Calculated properties

non-crystalline InGaZnO₄, reaction In-O + H2O → In-OH + H-O of one molecule with one In-O bond, at one 2.09 Å bond picked as typical, with the attacked In bonded to 5 O, and the leaving O to 1 Ga, 1 Zn and 1 In at angles of 102° and 137° to the bond, at the transition state; r2SCAN+rVV10 (remark: a learned potential made the glass; other bonds change too; the attacked bond doesn't fully break); distance of the departing oxygen atom from the attacked indium atom 2.28 Å; distance from the molecule-derived O to the attacked In site 2.73 Å; r(O_mol···H_transferred) 1.51 Å; O(leaving)–H(transferred) distance 1.01 Å
amorphous In2O3, reaction In-O + H2O → In-OH + H-O of one molecule with one In-O bond, at one 2.07 Å bond picked for a low transition state and for a low product, with the attacked In bonded to 5 O, and the leaving O to 3 In at angles of 90° and 143° to the bond, in the product; r2SCAN+rVV10 (remark: a learned potential made the glass; other bonds change too; the attacked bond doesn't fully break); distance of the departing oxygen atom from the attacked indium atom 2.33 Å; distance from the molecule-derived O to the attacked In site 2.22 Å; r(O_mol···H_transferred) 3.38 Å; O(leaving)–H(transferred) distance 0.98 Å